Relaxed structures from a DFT study of these cases:
- an N dangling bond (backed by two Si and one Ga) with added F near the interface of Si3N4 on the polar faces of Al0.25Ga0.75N
- an N dangling bond (backed by two Si and one Ga) near the interface of Si3N4 on the polar faces of Al0.25Ga0.75N

They can include metastable forms and reference structures, such as a clean host or a free molecule. Learned potentials proposed many of the starting structures, and made any amorphous part.

A periodic cell (Al20FGa55H21N146Si50, net moment 1 μB), relaxed in r2SCAN:
293
Lattice="11.4786 0 0 -0.4415 11.4701 0 -0.3003 -0.2072 23.7841" pbc="T T T"
N 10.224 1.229 0.461
N 0.072 6.634 0.547
N 9.196 4.443 0.677
N 7.021 1.992 0.775
N 3.859 2.728 0.831
N 0.777 3.53 0.843
N 6.114 5.04 0.77
N 2.151 8.908 0.841
N 10.586 9.685 0.824
N 4.361 11.1 0.794
N 1.66 0.417 0.924
N 3.123 5.812 0.937
N 8.326 7.382 0.888
N 5.258 8.051 0.897
N 7.505 10.426 0.956
Ga 8.769 2.518 1.24
Al 0.432 1.686 1.348
Ga 10.173 7.86 1.332
Al 9.277 10.983 1.295
Ga 6.583 0.292 1.438
Ga 3.384 0.905 1.427
Ga 5.711 3.196 1.394
Ga 10.978 4.879 1.403
Al 4.781 6.276 1.449
Ga 1.819 7.057 1.377
Al 0.864 10.192 1.417
Ga 2.604 4.105 1.458
Ga 7.851 5.578 1.462
Ga 7.003 8.647 1.515
Ga 3.924 9.347 1.49
N 8.805 2.522 3.245
N 9.238 10.942 3.213
N 0.373 1.753 3.262
N 10.977 4.847 3.312
N 10.11 7.842 3.284
N 0.873 10.079 3.321
N 6.548 0.209 3.372
N 3.502 0.956 3.373
N 5.675 3.321 3.35
N 2.589 4.059 3.402
N 7.835 5.551 3.373
N 4.834 6.332 3.368
N 1.747 7.115 3.369
N 6.961 8.616 3.422
N 3.909 9.325 3.413
Ga 1.697 0.447 3.923
Ga 10.111 1.243 3.935
Ga 7.011 2.018 3.933
Al 3.05 5.831 3.928
Ga 10.556 9.653 3.923
Ga 3.913 2.754 3.985
Ga 0.817 3.516 3.964
Ga 9.215 4.288 3.954
Al 6.093 5.057 3.973
Ga -0.022 6.61 3.991
Ga 8.34 7.348 3.976
Al 5.227 8.082 4.005
Al 2.148 8.858 3.995
Ga 7.471 10.434 3.965
Ga 4.356 11.147 4.029
N 2.995 5.841 5.848
N 1.693 0.455 5.89
N 10.098 1.22 5.885
N 6.987 1.952 5.897
N 3.893 2.744 5.924
N 0.775 3.537 5.915
N 9.252 4.294 5.898
N 6.102 5.037 5.854
N -0.032 6.555 5.938
N 8.332 7.357 5.907
N 5.19 8.128 5.883
N 2.162 8.849 5.894
N 10.535 9.647 5.872
N 7.423 10.449 5.913
N 4.368 11.126 5.978
Al 6.545 0.206 6.529
Ga 8.761 2.488 6.51
Ga 5.666 3.251 6.532
Ga 2.568 4.045 6.523
Al 10.983 4.796 6.519
Ga 7.869 5.551 6.492
Ga 4.77 6.317 6.514
Al 1.718 7.093 6.496
Ga 10.111 7.871 6.532
Ga 6.972 8.64 6.506
Al 3.889 9.362 6.522
Ga 9.21 10.909 6.543
Ga 3.451 0.958 6.567
Ga 0.383 1.731 6.56
Ga 0.828 10.14 6.553
N 6.523 0.201 8.43
N 8.746 2.481 8.446
N 10.983 4.779 8.41
N 7.811 5.538 8.423
N 1.712 7.09 8.383
N 6.925 8.616 8.444
N 3.901 9.321 8.409
N 3.407 0.989 8.527
N 0.405 1.686 8.527
N 5.616 3.268 8.483
N 2.6 3.995 8.48
N 4.81 6.306 8.467
N 10.091 7.902 8.469
N 0.828 10.181 8.522
N 9.2 10.9 8.491
Ga 9.189 4.291 9.011
Al 6.084 5.018 9.039
Ga -0.055 6.593 9.027
Ga 8.297 7.348 9.004
Al 5.197 8.08 9.027
Ga 10.076 1.218 9.116
Ga 6.966 1.983 9.09
Al 3.883 2.743 9.107
Ga 0.831 3.503 9.133
Ga 3.003 5.804 9.092
Ga 2.133 8.852 9.126
Ga 7.415 10.397 9.088
Ga 4.295 11.122 9.07
Al 1.702 0.438 9.181
Ga 10.544 9.681 9.203
N 9.174 4.278 10.925
N 6.088 4.979 10.925
N -0.048 6.627 10.947
N 8.306 7.359 10.907
N 5.164 8.072 10.908
N 3.878 2.746 11.004
N 2.934 5.826 11.036
N 7.407 10.392 11.047
N 4.238 11.033 11.008
N 1.661 0.432 11.105
N 10.05 1.269 11.057
N 7.013 1.96 11.056
N 0.798 3.476 11.125
N 2.139 8.802 11.096
N 10.529 9.734 11.221
Ga 10.941 4.843 11.508
Ga 7.832 5.58 11.53
Ga 6.939 8.575 11.546
Ga 6.441 0.147 11.596
Al 8.763 2.549 11.57
Ga 5.645 3.209 11.632
Ga 4.755 6.254 11.555
Ga 10.056 7.881 11.6
Al 3.889 9.254 11.616
Ga 3.449 0.951 11.719
Al 0.331 1.691 11.666
Al 1.64 7.058 11.681
Ga 2.579 4.041 11.789
Ga 9.104 11.003 11.782
Ga 0.902 10.104 11.921
H 0.222 1.51 13.245
H 3.688 1.095 13.296
N 6.076 -0.013 13.427
N 8.911 2.904 13.372
N 10.751 5.162 13.424
N 8.006 5.686 13.428
N 6.899 8.237 13.416
N 4.955 6.094 13.453
N 1.345 7.135 13.544
N 9.902 7.759 13.487
N 3.978 8.687 13.563
N 5.552 3.122 13.726
N 2.928 4.247 13.663
N 9.007 -0.03 13.819
H 6.524 3.375 13.94
H -0.057 4.504 13.855
Si 9.105 4.523 13.904
Si 8.285 7.32 13.945
N 1.466 9.809 13.896
Si 5.406 7.613 14.041
H 4.19 9.615 13.968
Si -0.268 6.805 14.08
Si 4.531 4.636 14.213
H 0.422 2.641 14.333
Si 2.302 8.34 14.351
H 9.308 10.958 14.398
Si 5.586 1.319 14.457
Si 6.939 11.159 14.495
Si 8.819 1.703 14.573
N 0.526 3.396 15.023
Si 2.151 3.89 15.133
N 7.238 1.361 15.154
Si 0.791 10.547 15.232
N 1.48 0.759 15.448
N 9.16 4.322 15.581
N 8.276 7.609 15.648
N 10.589 10.667 15.611
N 3.337 2.718 15.725
N 4.641 0.449 15.785
N 10.061 1.864 15.772
N -0.426 6.75 15.817
N 5.58 7.674 15.751
N 6.566 10.141 15.79
N 4.703 4.814 15.946
Si 10.582 3.483 16.038
N 2.726 8.089 16.047
Si -0.167 0.803 16.185
Si 2.989 1.154 16.167
H 8.949 5.125 16.154
N 1.956 5.262 16.25
Si 6.981 8.531 16.285
Si 9.701 7.556 16.575
Si 4.526 3.323 16.838
Si 4.285 7.968 16.759
Si 5.258 10.847 16.795
H 6.415 2.045 16.902
N 1.16 9.991 16.891
Si 0.505 5.803 16.978
Si 3.45 5.392 17.06
N 9.802 9.096 17.239
N 4.191 9.597 17.439
Si -0.464 10.217 17.437
N 11.053 4.279 17.461
N 5.701 2.349 17.573
Si 2.439 9.2 17.572
N 2.611 1.34 17.832
H 6.815 6.145 17.793
N -0.227 0.439 17.891
N 6.897 0.108 18.031
N 9.429 6.568 17.961
N 4.034 6.718 17.959
N 7.05 8.759 18.005
N 3.503 4.001 18.063
H 2.052 0.606 18.242
N 0.673 6.9 18.369
H 8.716 2.285 18.625
Si 7.98 6.098 18.69
Si 7.457 10.352 18.718
Si 2.662 2.743 18.806
Si 10.092 4 18.922
Si 5.97 1.277 18.997
N 9.635 2.332 19.054
F -0.196 9.799 19.078
N 8.381 4.531 19.22
Si 10.655 6.698 19.163
Si 10.338 0.795 19.312
N 2.126 8.905 19.39
N 8.982 10.781 19.536
Si 6.513 8.167 19.574
Si 4.281 6.303 19.671
N 5.011 -0.031 19.833
N 1.274 3.045 19.823
Si 1.639 7.296 19.847
N 10.989 5.132 19.895
N 3.776 2.345 20.033
N 5.447 4.948 20.024
N 2.579 5.855 20.111
N 6.41 2.523 20.2
N 7.578 6.974 20.167
N 4.921 7.941 20.151
N 10.076 7.93 20.169
N 6.662 9.793 20.161
Si 7.125 4.094 20.283
N 2.153 0.301 20.408
Si 1.142 4.687 20.461
Si 10.017 9.599 20.54
Si 4.904 3.405 20.6
Si 3.79 0.77 20.656
Si 4.827 9.772 20.676
Si 1.741 10.07 20.713
Si 1.139 1.604 20.921
N 10.991 0.992 21.015
Si 8.857 7.436 21.248
N 0.089 9.877 21.444
N 0.814 7.328 21.479
H 0.401 8.267 21.605
N 3.245 9.898 21.651
Si 7.34 10.327 21.671
N 8.686 9.151 21.824
N 8.348 0.484 22.001
N 7.375 4.358 22.03
N 0.799 4.828 22.179
N 9.582 6.105 22.219
H 0.037 10.546 22.205
N 4.124 0.971 22.337
N 4.541 3.678 22.268
N 5.658 10.208 22.27
H 7.564 0.993 22.429
Si 9.834 1.354 22.364
N 1.697 2.307 22.403
N 10.138 3.108 22.387
H 5.508 6.173 22.409
Si -0.099 6.251 22.512
Si 8.978 4.456 22.688
Si 5.791 4.775 22.798
Si 4.153 10.88 22.841
Si 3.456 2.438 22.891
Si 0.408 3.367 22.904
H 1.925 8.68 23.604
H 10.267 9.448 23.584
H 7.991 7.164 23.657
H 4.96 7.885 23.659
H 6.943 10.149 23.761

A periodic cell (Al20FGa55H21N146Si50, charge +1), relaxed in r2SCAN:
293
Lattice="11.4786 0 0 -0.4415 11.4701 0 -0.3003 -0.2072 23.7841" pbc="T T T"
H 7.433 10.21 0.013
N 10.2 1.207 0.454
N 9.16 4.418 0.68
N 6.085 5.015 0.745
N 0.027 6.621 0.656
N 6.987 1.976 0.752
N 3.834 2.696 0.832
N 0.749 3.544 0.841
N 10.562 9.675 0.838
N 4.3 11.067 0.783
N 1.635 0.411 0.934
N 3.096 5.808 0.933
N 8.296 7.371 0.947
N 5.245 8.038 0.913
N 2.121 8.892 0.895
N 7.485 10.409 1.001
Ga 8.734 2.504 1.235
Al 0.411 1.688 1.34
Al 9.262 10.974 1.328
Ga 6.56 0.269 1.402
Ga 5.691 3.178 1.398
Ga 10.933 4.861 1.441
Al 4.76 6.261 1.448
Ga 1.795 7.043 1.438
Ga 10.127 7.862 1.387
Al 0.837 10.188 1.437
Ga 3.348 0.886 1.461
Ga 2.579 4.101 1.463
Ga 7.824 5.569 1.456
Ga 3.899 9.313 1.518
Ga 6.981 8.629 1.567
N 8.787 2.512 3.239
N 9.231 10.941 3.237
N 6.531 0.199 3.348
N 0.361 1.754 3.259
N 5.662 3.314 3.347
N 10.957 4.836 3.34
N 10.097 7.844 3.327
N 0.858 10.077 3.339
N 3.491 0.948 3.389
N 2.578 4.053 3.404
N 7.819 5.543 3.373
N 4.822 6.322 3.368
N 1.739 7.104 3.409
N 3.898 9.315 3.432
N 6.944 8.611 3.465
Ga 1.679 0.445 3.933
Ga 10.1 1.246 3.941
Ga 6.997 2.005 3.928
Al 3.046 5.82 3.947
Ga 3.904 2.749 3.991
Ga 0.806 3.511 3.974
Ga 9.192 4.278 3.963
Al 6.084 5.05 3.977
Ga -0.038 6.602 4.013
Ga 8.325 7.337 3.994
Al 5.214 8.07 4.024
Al 2.136 8.856 4.013
Ga 10.546 9.653 3.951
Ga 7.458 10.434 3.974
Ga 4.351 11.139 4.035
N 1.693 0.457 5.895
N 10.098 1.226 5.89
N 6.987 1.95 5.893
N 3.896 2.744 5.927
N 0.776 3.537 5.923
N 9.248 4.292 5.905
N 6.104 5.035 5.857
N 3.001 5.835 5.86
N 8.332 7.354 5.922
N 5.189 8.121 5.898
N 2.163 8.85 5.907
N 10.535 9.65 5.893
N 7.422 10.453 5.919
N -0.033 6.553 5.955
N 4.372 11.124 5.981
Al 6.547 0.208 6.533
Ga 8.759 2.492 6.514
Ga 5.67 3.252 6.532
Ga 2.57 4.042 6.527
Al 10.981 4.794 6.525
Ga 7.87 5.55 6.501
Ga 4.776 6.312 6.524
Al 1.722 7.09 6.496
Ga 10.111 7.87 6.538
Ga 6.975 8.64 6.507
Al 3.894 9.361 6.527
Ga 9.209 10.915 6.545
Ga 3.455 0.957 6.562
Ga 0.384 1.732 6.562
Ga 0.832 10.142 6.558
N 6.535 0.209 8.432
N 10.991 4.782 8.418
N 7.825 5.547 8.431
N 1.727 7.091 8.381
N 6.945 8.622 8.446
N 3.923 9.325 8.414
N 3.423 0.993 8.521
N 0.418 1.69 8.529
N 8.756 2.494 8.453
N 5.633 3.277 8.486
N 2.612 3.997 8.483
N 4.83 6.31 8.476
N 10.105 7.906 8.476
N 0.848 10.187 8.525
N 9.21 10.909 8.492
Ga 9.196 4.305 9.023
Al 6.107 5.025 9.047
Ga -0.039 6.596 9.019
Ga 8.312 7.354 9.009
Al 5.223 8.086 9.026
Ga 10.087 1.228 9.106
Ga 6.979 1.99 9.089
Al 3.902 2.747 9.093
Ga 0.841 3.507 9.126
Ga 3.022 5.809 9.08
Ga 2.155 8.851 9.111
Ga 7.426 10.403 9.082
Ga 4.309 11.128 9.064
Al 1.721 0.447 9.17
Ga 10.56 9.69 9.185
N 9.188 4.306 10.945
N 6.128 4.995 10.939
N -0.019 6.635 10.94
N 8.339 7.376 10.916
N 5.214 8.084 10.91
N 10.069 1.286 11.048
N 3.909 2.752 10.988
N 2.966 5.836 11.023
N 7.428 10.407 11.042
N 4.261 11.044 11.004
N 1.694 0.448 11.099
N 7.037 1.97 11.059
N 0.816 3.482 11.123
N 2.181 8.799 11.077
N 10.56 9.752 11.202
Ga 10.965 4.856 11.501
Ga 4.783 6.272 11.54
Ga 6.462 0.16 11.589
Al 0.35 1.695 11.646
Al 8.784 2.569 11.561
Ga 5.672 3.224 11.621
Ga 7.857 5.617 11.574
Ga 10.094 7.898 11.578
Ga 6.984 8.593 11.557
Al 3.93 9.262 11.599
Ga 3.483 0.965 11.705
Ga 2.608 4.046 11.743
Al 1.67 7.061 11.659
Ga 9.129 11.017 11.743
Ga 0.946 10.108 11.862
H 0.218 1.476 13.223
H 3.768 1.145 13.293
N 6.069 -0.005 13.42
N 8.939 2.93 13.366
N 10.786 5.189 13.425
N 5.006 6.117 13.436
N 6.988 8.289 13.45
N 8.073 5.771 13.496
N 1.392 7.137 13.531
N 9.988 7.822 13.47
N 4.067 8.686 13.545
N 2.969 4.242 13.607
N 5.578 3.147 13.714
N 9.001 -0.017 13.796
H -0.018 4.524 13.835
N 1.592 9.812 13.812
H 6.551 3.385 13.936
Si 9.142 4.552 13.904
H 4.258 9.624 13.936
Si 8.4 7.417 13.998
Si 5.499 7.62 14.032
Si -0.227 6.832 14.066
H 0.418 2.608 14.235
Si 4.557 4.659 14.175
Si 2.396 8.32 14.295
H 9.295 10.951 14.338
Si 5.567 1.341 14.43
Si 8.818 1.707 14.542
Si 6.933 11.186 14.479
N 0.548 3.34 14.951
Si 2.18 3.844 15.047
N 7.238 1.388 15.128
Si 0.928 10.574 15.115
N 1.53 0.782 15.372
N 10.694 10.601 15.54
N 9.193 4.284 15.573
N 10.086 1.798 15.74
N 3.386 2.739 15.692
N 5.715 7.661 15.748
N 8.481 7.874 15.717
N 4.631 0.458 15.783
N -0.445 6.74 15.808
N 6.574 10.195 15.798
N 4.692 4.872 15.906
Si 10.614 3.415 15.972
N 2.834 8.007 15.98
Si -0.104 0.775 16.101
N 1.941 5.186 16.138
Si 3.01 1.19 16.151
H 9.063 5.099 16.154
Si 7.051 8.614 16.282
Si 9.827 7.59 16.74
Si 4.39 7.934 16.726
Si 4.527 3.403 16.814
Si 0.482 5.665 16.841
N 1.324 10.002 16.766
Si 5.233 10.863 16.776
H 6.401 2.111 16.905
Si 3.408 5.45 16.983
Si -0.323 10.185 17.161
N 11.044 4.195 17.424
N 4.241 9.551 17.401
Si 2.501 9.082 17.484
N 5.675 2.418 17.56
H 6.811 6.234 17.644
N -0.128 0.316 17.842
N 2.5 1.445 17.775
F 1.052 6.837 17.804
N 10.392 8.871 17.828
N 4.055 6.715 17.937
N 6.78 0.16 18.034
N 3.484 4.093 18.041
N 9.442 6.482 17.984
N 7.129 8.822 17.998
H 1.854 0.757 18.133
H 8.7 1.984 18.227
Si 7.906 6.031 18.6
Si 9.855 3.845 18.733
Si 7.355 10.431 18.706
N 9.514 2.156 18.817
Si 2.68 2.817 18.77
Si 5.829 1.344 18.99
N 8.164 4.391 18.976
Si 10.335 0.715 19.218
N 2.039 8.856 19.222
N 8.968 10.696 19.312
Si 10.384 6.488 19.423
Si 6.583 8.183 19.548
Si 10.098 9.324 19.488
N 0.286 5.579 19.602
Si 4.369 6.346 19.644
N 4.9 -0.127 19.797
N 3.946 2.272 19.821
N 1.482 3.227 19.946
N 5.436 4.92 20.012
N 10.444 4.851 19.985
N 7.553 6.896 20.093
N 4.968 7.971 20.066
N 6.412 2.472 20.248
Si 7.093 4.051 20.24
N 6.644 9.82 20.156
N 2.117 0.418 20.35
N 9.947 7.848 20.301
Si 1.588 10.19 20.274
N -0.099 10.009 20.418
N 2.801 6.2 20.475
Si 3.759 0.781 20.593
Si 4.915 3.377 20.599
Si 1.472 4.924 20.601
Si 4.796 9.742 20.564
Si 2.202 7.831 20.768
N 10.961 1.069 20.918
Si 1.114 1.733 20.897
H -0.453 10.838 20.911
Si 8.685 7.433 21.397
N 2.951 9.555 21.432
H 0.276 8.475 21.83
Si 7.217 10.156 21.766
N 0.826 7.617 21.9
N 8.338 0.335 21.999
N 7.369 4.363 21.988
N 4.49 3.601 22.245
N 0.773 4.933 22.209
N 8.136 8.805 22.203
N 5.435 10.119 22.202
N 3.988 0.863 22.29
H 7.537 0.913 22.286
N 9.562 6.12 22.302
Si 9.794 1.314 22.369
N 1.648 2.334 22.422
N 10.118 3.087 22.406
H 5.419 6.115 22.373
Si 8.967 4.449 22.693
Si -0.147 6.332 22.657
Si 5.762 4.738 22.778
Si 4.016 10.786 22.846
Si 3.394 2.378 22.91
Si 0.366 3.423 22.902
H 10.212 9.446 23.599
H 7.943 7.311 23.722
H 4.986 7.894 23.678
H 1.844 8.627 23.657

A periodic cell (Al20FGa55H21N146Si50, net moment 1 μB), relaxed in r2SCAN:
293
Lattice="11.4786 0 0 -0.4415 11.4701 0 -0.3003 -0.2072 23.7841" pbc="T T T"
H 7.302 10.296 0.012
N 10.197 1.2 0.473
N 0.031 6.607 0.6
N 9.153 4.405 0.664
N 6.095 5.038 0.74
N 6.986 1.986 0.771
N 3.819 2.732 0.808
N 0.75 3.553 0.799
N 2.121 8.902 0.839
N 10.563 9.677 0.818
N 4.304 11.093 0.762
N 1.636 0.426 0.929
N 3.095 5.817 0.936
N 8.301 7.379 0.935
N 5.242 8.054 0.896
N 7.472 10.427 0.999
Ga 8.736 2.504 1.229
Al 0.408 1.696 1.326
Al 9.255 10.972 1.31
Ga 6.536 0.282 1.405
Ga 3.361 0.911 1.412
Ga 5.681 3.202 1.366
Ga 2.574 4.109 1.441
Ga 10.929 4.86 1.403
Ga 7.831 5.574 1.439
Al 4.763 6.276 1.425
Ga 1.792 7.057 1.384
Ga 10.136 7.859 1.35
Al 0.842 10.196 1.402
Ga 6.982 8.64 1.54
Ga 3.898 9.342 1.476
N 8.793 2.521 3.243
N 9.235 10.944 3.228
N 0.364 1.769 3.25
N 5.665 3.33 3.335
N 10.963 4.845 3.314
N 10.107 7.85 3.303
N 0.867 10.086 3.316
N 6.533 0.212 3.358
N 3.497 0.965 3.365
N 2.578 4.065 3.393
N 7.829 5.552 3.365
N 4.829 6.336 3.356
N 1.741 7.12 3.378
N 6.952 8.621 3.448
N 3.902 9.329 3.407
Ga 1.691 0.457 3.901
Ga 10.105 1.252 3.927
Ga 6.999 2.022 3.912
Ga 9.202 4.289 3.949
Al 3.049 5.835 3.914
Ga 10.556 9.658 3.927
Ga 3.908 2.764 3.97
Ga 0.81 3.525 3.959
Al 6.091 5.063 3.961
Ga -0.028 6.61 3.988
Ga 8.335 7.348 3.973
Al 5.219 8.085 4.002
Al 2.144 8.866 3.989
Ga 7.461 10.443 3.959
Ga 4.349 11.152 4.017
N 6.118 5.05 5.85
N 3.011 5.85 5.843
N 1.705 0.469 5.88
N 10.11 1.235 5.885
N 6.998 1.967 5.89
N 3.907 2.76 5.917
N 0.787 3.551 5.916
N 9.263 4.307 5.901
N -0.018 6.563 5.941
N 8.349 7.366 5.91
N 5.203 8.136 5.886
N 2.176 8.861 5.894
N 10.55 9.659 5.879
N 7.436 10.463 5.913
N 4.38 11.137 5.974
Al 6.561 0.222 6.516
Ga 3.465 0.974 6.548
Ga 0.398 1.745 6.549
Ga 8.773 2.505 6.504
Ga 5.681 3.267 6.524
Ga 2.583 4.058 6.515
Al 10.995 4.808 6.519
Ga 7.884 5.564 6.493
Ga 4.786 6.325 6.509
Al 1.735 7.102 6.485
Ga 10.128 7.88 6.527
Ga 6.991 8.65 6.493
Al 3.906 9.373 6.514
Ga 0.846 10.155 6.542
Ga 9.225 10.924 6.533
N 6.557 0.225 8.423
N 8.776 2.509 8.45
N 11.012 4.798 8.417
N 7.846 5.562 8.432
N 1.747 7.101 8.379
N 6.971 8.631 8.439
N 3.943 9.335 8.408
N 3.44 1.014 8.516
N 0.437 1.708 8.523
N 5.649 3.293 8.486
N 2.63 4.015 8.48
N 4.846 6.319 8.47
N 10.131 7.917 8.471
N 0.866 10.2 8.521
N 9.233 10.92 8.488
Ga 9.22 4.319 9.024
Al 6.128 5.04 9.047
Ga -0.017 6.609 9.027
Ga 8.342 7.367 9.014
Al 5.249 8.093 9.013
Ga 4.329 11.147 9.044
Ga 10.108 1.241 9.101
Ga 6.998 2.007 9.082
Al 3.917 2.768 9.099
Ga 0.862 3.524 9.128
Ga 3.042 5.821 9.088
Ga 2.173 8.863 9.105
Ga 7.447 10.415 9.071
Al 1.739 0.464 9.16
Ga 10.579 9.697 9.187
N 6.155 5.012 10.945
N 8.386 7.389 10.926
N 5.252 8.087 10.896
N 10.094 1.3 11.046
N 3.924 2.779 11.005
N 9.221 4.321 10.95
N 2.991 5.847 11.042
N 0.013 6.646 10.956
N 7.453 10.419 11.035
N 4.287 11.064 10.984
N 1.715 0.468 11.089
N 7.059 1.991 11.057
N 0.842 3.502 11.131
N 2.207 8.812 11.081
N 10.584 9.758 11.215
Ga 10.994 4.872 11.53
Ga 6.487 0.177 11.573
Al 8.81 2.583 11.564
Ga 5.693 3.244 11.632
Ga 7.89 5.631 11.581
Ga 4.811 6.282 11.555
Ga 10.14 7.902 11.626
Ga 7.021 8.602 11.554
Al 3.971 9.278 11.561
Ga 3.505 0.979 11.699
Al 0.375 1.715 11.652
Al 1.696 7.074 11.678
Ga 9.153 11.031 11.746
Ga 2.623 4.066 11.793
Ga 0.97 10.136 11.859
H 0.261 1.513 13.23
H 3.781 1.149 13.285
N 6.096 0.012 13.402
N 8.971 2.939 13.367
N 7.037 8.289 13.444
N 10.836 5.189 13.465
N 8.114 5.778 13.498
N 5.024 6.127 13.461
N 10.054 7.801 13.528
N 4.131 8.731 13.486
N 1.438 7.167 13.573
N 5.576 3.162 13.731
N 2.948 4.301 13.68
N 9.03 -0.007 13.791
N 1.613 9.868 13.798
H 0.011 4.504 13.875
Si 9.175 4.557 13.922
H 4.339 9.669 13.873
H 6.545 3.409 13.962
Si 8.447 7.418 14.019
Si 5.542 7.634 14.03
Si 4.555 4.678 14.226
Si -0.167 6.813 14.174
Si 2.461 8.404 14.213
H 0.469 2.623 14.324
H 9.321 10.962 14.344
Si 5.589 1.349 14.422
Si 8.846 1.719 14.549
Si 6.959 11.197 14.461
N 0.562 3.368 15.029
N 7.259 1.395 15.118
Si 2.177 3.895 15.145
Si 0.928 10.564 15.145
N 1.529 0.773 15.397
N 9.191 4.28 15.585
N 10.689 10.598 15.557
N 3.362 2.73 15.716
N 5.769 7.655 15.741
N 8.517 7.88 15.727
N 4.651 0.455 15.759
N 10.102 1.802 15.753
N 6.589 10.193 15.765
N -0.419 6.675 15.936
N 2.997 8.173 15.871
Si 10.611 3.426 16.02
N 4.69 4.843 15.964
Si -0.1 0.767 16.142
Si 3.014 1.17 16.166
H 9.05 5.086 16.179
N 1.937 5.221 16.311
Si 7.088 8.622 16.282
Si 4.458 7.92 16.74
Si 9.824 7.551 16.792
N 1.317 9.967 16.775
Si 5.273 10.885 16.751
H 6.39 2.075 16.892
Si 4.506 3.348 16.855
Si 3.451 5.41 17.099
Si 0.496 5.659 17.142
Si -0.334 10.164 17.183
F 1.369 7.442 17.407
N 4.219 9.544 17.356
N 10.968 4.145 17.504
Si 2.309 8.849 17.529
N 5.664 2.354 17.557
H 6.739 6.274 17.621
N 2.592 1.383 17.81
N -0.142 0.296 17.864
N 4.064 6.754 17.937
N 10.41 8.833 17.858
N 6.852 0.139 18.008
N 9.366 6.416 17.981
N 7.138 8.831 17.989
N 3.477 4.019 18.086
H 2.105 0.613 18.247
H 8.665 1.843 18.218
Si 7.815 6.012 18.579
Si 7.416 10.41 18.715
Si 2.575 2.782 18.805
Si 9.688 3.766 18.759
N 9.422 2.069 18.864
N 8.019 4.344 18.88
Si 5.905 1.296 18.986
N 0.63 6.059 19.12
Si 10.335 0.667 19.262
N 1.996 8.776 19.311
N 9.022 10.627 19.343
Si 10.367 6.326 19.384
Si 10.155 9.244 19.548
Si 6.585 8.222 19.56
N 1.097 3.022 19.723
Si 4.36 6.442 19.737
N 4.931 -0.004 19.762
N 10.279 4.709 20.03
N 5.428 4.966 20.004
N 4.979 8.076 20.043
N 3.614 2.392 20.086
N 7.507 6.887 20.077
N 6.249 2.5 20.209
Si 6.988 4.052 20.208
Si 1.713 7.193 20.18
N 9.929 7.719 20.246
N 6.675 9.861 20.154
Si 0.515 4.556 20.274
N 2.097 0.323 20.359
N 2.925 6.128 20.469
Si 1.687 10.063 20.472
Si 3.723 0.786 20.642
Si 4.768 3.467 20.587
Si 4.796 9.808 20.631
N -0.061 9.886 20.56
Si 1.079 1.617 20.877
N 10.934 0.974 20.964
H -0.434 10.719 21.023
Si 8.665 7.394 21.366
N 3.147 9.918 21.521
H 0.209 8.318 21.591
N 0.721 7.44 21.685
Si 7.254 10.158 21.764
N 8.349 0.332 22.012
N 7.348 4.32 21.955
N 0.588 4.849 22.019
N 8.174 8.79 22.167
N 5.532 10.214 22.235
N 4.044 0.972 22.319
N 4.49 3.7 22.268
N 9.491 6.085 22.304
H 7.545 0.873 22.354
Si 9.787 1.277 22.374
N 1.633 2.34 22.351
N 10.081 3.03 22.4
H 5.522 6.18 22.383
Si -0.212 6.277 22.587
Si 8.933 4.409 22.658
Si 5.774 4.773 22.759
Si 4.042 10.864 22.794
Si 3.4 2.457 22.862
Si 0.338 3.382 22.855
H 1.879 8.642 23.6
H 10.212 9.446 23.578
H 7.953 7.31 23.708
H 4.972 7.902 23.659
